{"formula": "orthorhombic MgSeO₄", "sg": "Cmcm, #63", "case": "Li substitutional on Mg, μ_i fixed by the host's decomposition phases", "xc": "r²SCAN with HSE06 band edges", "remark": "further charges may be stable", "formation energy with Fermi level in mid gap [eV]": 0.50}
{"formula": "monoclinic HfZrO₄", "sg": "Pc, #7", "case": "W substitutional on Hf, ordered alloy", "xc": "PBE0", "remark": "some electrons of W_Hf(-3) may be the host's own; some electrons of W_Hf(-4) may be the host's own", "transition level above valence band (-3/-4) [eV]": 5.76}
{"formula": "rhombohedral Ba₃SrIrO₆(02-21)", "sg": "R-3c, #167", "case": "O-terminated, with BaSrO (out of BaSrO₂) and O beneath, from the bulk band edges", "xc": "HSE06", "electron affinity [eV]": 1.76}
{"formula": "tetragonal BaRh₂GeP(101)", "sg": "I4mm, #107", "case": "P-terminated, with Rh beneath", "xc": "r²SCAN", "work function [eV]": 4.24}
{"formula": "tetragonal Ba₃ZnON₂", "sg": "P4/mmm, #123", "case": "Li substitutional on Zn", "xc": "r²SCAN with HSE06 band edges", "transition level above valence band (0/-1) [eV]": 0.00, "transition level below conduction band (0/-1) [eV]": 1.29}
{"formula": "distorted infinite-layer CaFeO₂", "case": "neutral O-site vacancy, oxygen-rich environment", "xc": "r²SCAN+U", "defect formation energy [eV]": 5.73}
{"formula": "hexagonal CaNiAl₉(10-10)", "sg": "P6₃/mmc, #194", "case": "terminated by 2 Ca, with Al beneath and, on the other side, Al-terminated, with 4 Al beneath", "xc": "r²SCAN", "mean surface energy [J/m²]": 1.03, "mean tensile surface stress averaged over directions [N/m]": -0.3}
{"formula": "tetragonal MnAlSi(101)", "sg": "I4mm, #107", "case": "Al-terminated, with Mn beneath, from the bulk band edges", "xc": "r²SCAN", "ionization energy [eV]": 4.48}